Computed values

Mo3Si (Pm-3n), Ir migration by the interstitial mechanism | r²SCAN | Bader atomic charge of iridium in the transition-state configuration: -1.81 e | magnetic moment of Ir at the transition state: 0 μ_B | relaxation volume at the saddle point: 25.9 Å^3 | minimum Ir-Si distance at the transition state: 2.08 Å | minimum Ir-Mo distance at the transition state: 2.46 Å
TiC (No. 225), one added atom of iridium, on a C site, having kicked out the C atom | r²SCAN | QTAIM atomic charge q(Ir): -0.66 e | local magnetic moment on Ir: 0 μ_B | relaxation volume: 22.3 Å^3 | closest Ir-C contact: 2.03 Å | closest Ir-Ti contact: 2.28 Å
p(2×2)-O/Ir(111) (0.25 ML, fcc hollow), surface Ir atom (bonded to O and 9 Ir, and to Sn of the adsorbate; 1.1 Å below the adsorbate-free surface's top heavy atom) beside intact adsorbed SnCl4, adsorbed at an areal density of 0.98/nm² | r2SCAN on r2SCAN+rVV10 geometries (remark: at best metastable, as a reacted form is lower) | ground-state partial charge on Ir from Bader analysis: 0.03 e | q_Bader(Ir) with the core hole (hole charge included): -0.13 e
Ag (No. 225), iridium on a silver site at a coherent twin boundary (CTB) on (111) | r2SCAN (VASP) | Bader charge of Ir at the site nearest the fault plane: -0.5 e | d_min(Ir–Ag) at the site closest to the fault plane: 2.869 Å | Ir off-site displacement (site nearest the fault plane): 0.00 Å | net atomic charge of Ir from Bader analysis, far from the fault: -0.5 e | shortest Ir–Ag bond length far from the fault: 2.863 Å | off-site shift Δr(Ir) at a site remote from the fault: 0.00 Å
interstitial Ir in amorphous La₂Si₂O₇, q = 0, mean over supercells | r²SCAN (remark: a learned potential made the glass) | Bader charge of Ir at the start of migration: -0.03 e | net spin moment at the initial site of the migration path: 1 μ_B | d_min(Ir–X), X = any atom, migration initial state: 1.93 Å | elastic strain energy of the glass network at the start of migration: 1.10 eV